formula	space group	case	theory	remark	result
Ni₂Al₃	P-3m1, no. 164	diffusion of interstitial S, stable configuration: substitutional S on the Ni sublattice plus the ejected Ni atom	r2SCAN	not checked against measurements; the lowest interstitial has a host atom off its site, which may take a high barrier to reach; in the undisturbed crystal it would dissolve less, bind to vacancies more strongly and perhaps move faster; reaching this path from the most stable site may cost more	diffusion barrier in the (001) plane without zero-point correction 0.81 eV; zero-point-corrected activation energy for migration in the (001) plane 0.79 eV
NbB₂	P6/mmm, no. 191	diffusion of interstitial F	RPBE on rescaled r2SCAN geometries	not checked against measurements; the real crystal is probably full of vacancies, unlike this ideal one	diffusion barrier in the (001) plane without zero-point correction 0.40 eV; activation energy for migration in the (001) plane including r2SCAN zero-point energy 0.38 eV
MoSi2	I4/mmm	S migration by the interstitial mechanism	r2SCAN+rVV10 on rescaled r2SCAN geometries	not checked against measurements	diffusion barrier in the (001) plane without zero-point correction 1.11 eV; activation energy for migration in the (001) plane including r2SCAN zero-point energy 1.10 eV
Ta2C	P-3m1	O migration by the interstitial mechanism	PBEsol on rescaled r2SCAN geometries	not checked against measurements	diffusion barrier in the (001) plane without zero-point correction 1.74 eV; activation energy for migration in the (001) plane including r2SCAN zero-point energy 1.74 eV
TiAlN₂	I4₁/amd, no. 141	diffusion of interstitial Cl, stable configuration: substitutional Cl on the N sublattice plus the ejected N atom	r2SCAN+rVV10 on rescaled r2SCAN geometries	not checked against measurements; the small cell strains the interstitial, raising its energy; the small cell strains the saddle, raising its energy; a lower path may have been missed; by separate channels that join only at a higher energy	diffusion barrier in the (001) plane without zero-point correction 3.64 eV; activation energy for migration in the (001) plane including r2SCAN zero-point energy 3.63 eV